{"compound": "Rh", "space_group": "Fm-3m", "system": "molybdenum atoms randomly occupying rhodium lattice sites, 5.8 per 100 lattice sites", "method": "PBEsol", "mass per unit volume [g/cm^3]": 12.6, "relative volume difference from the pristine crystal with the same number of sites (uncertain by 0.5 percentage points or more) [%]": 0.7}
{"compound": "Sb-substituted diamond (Fd-3m, Sb/(Sb+C) = 0.781%, Sb content 1.4×10²¹ cm⁻³)", "system": "periodic array of neutral dopants, at the undoped r2SCAN lattice, no spin-orbit coupling", "method": "r2SCAN", "remark": "not checked against measurements", "ratio of doped to pristine band group velocity at the Fermi level, with supercell folding corrected for": 0.97, "band-unfolding weight on the Fermi surface [%]": 76, "Sb character of the band at the Fermi surface [%]": 8.5, "projected weight of the undoped band on the atom to be replaced, at the Fermi surface [%]": 0.8}